Q: What does r²SCAN molecular dynamics give for the recoil ejection of Zn from the surface of fluorinated wurtzite ZnO(0001), with 5.6 bridging F per nm² (kick along the outward normal to the Zn atom, which has 3 Zn-O and 2 Zn-F bonds to the surface and lies 1.10 Å below the highest atom, 1.08 nm² cell at 0 K, one trajectory after a recoil of 5.727 eV, the departing fragment being the kicked atoms with any ligands that hung on them, less any that have broken away)?
A: The peak force opposing the fragment's departure is 3.38 eV/Å and the upward displacement of the departing fragment at the peak retarding force is 0.84 angstrom.